| crystal | symmetry | method | remark | result |
|---|---|---|---|---|
| Cu3AgZn4 | P4/mmm | DFT (r2SCAN) | - | shear modulus 33.5 GPa; Young's modulus 92.2 GPa; Poisson ratio 0.38; density 8.78 g/cm³; hydrostatic bulk modulus 127 GPa; universal anisotropy index 15 |
| monoclinic Cr₃GaN | P2₁/m | DFT (r2SCAN) | - | nearest neighbours (Cr–N) 1.99 Å; nearest neighbours (Cr–Ga) 2.58 Å |
| monoclinic Rb₂AgInBr₆ | P2₁/c | r2SCAN+rVV10 | - | mean Bader charge (Rb) 0.86 e; mean Bader charge (Ag) 0.56 e; mean Bader charge (In) 1.50 e; mean Bader charge (Br) -0.63 e |
| tetragonal Hf₂Pd₉Sn | P4/mmm | DFT (r2SCAN) | - | reflectance (450 nm) 63 %; reflectance (550 nm) 59 %; reflectance (633 nm) 56 %; reflectance (650 nm) 56 % |
| monoclinic MnCrTe₄ | P2/m | r2SCAN+rVV10 | - | net magnetic moment 0.00 μB/atom |
| AlSe | P-6m2 | r2SCAN+rVV10 | - | bulk modulus 31 GPa |
| monoclinic Ti₂Ta₂Mo | C2/m | DFT (r2SCAN) | - | quadrupole coupling size (Ta) 201 MHz; highest NQR line (Ta) 40.3 MHz; field gradient Vzz (Mo) 4.45 ×10²¹ V/m²; field gradient's asymmetry (Mo) 0.00; quadrupole coupling size (Mo) 2.37 MHz; highest NQR line (Mo) 0.710 MHz |
| monoclinic La₆ScZn₂ | C2/m | DFT (r2SCAN) | metallic, and in good metals electrons carry most of the heat | bulk over shear modulus 2.10; longitudinal sound speed 3.01 km/s; transverse sound speed 1.62 km/s; mean sound speed 1.81 km/s; Debye temperature 172 K; minimum lattice thermal conductivity 0.36 W/(m K) |